Simulation summary

Task: estimate the r2SCAN+rVV10 result for RuO4 adsorbed on amorphous SiO2 with 4.1 F per nm² (coverage 0.69 per nm², intact) (remark: one small patch, and a learned potential made the glass; the surface is metastable, as it has a lower form).
Answer: shortest nonbonded Ru···O distance between adsorbate Ru and surface O 3.29 Å and largest Ru-O bond length change upon adsorption 0.004 Å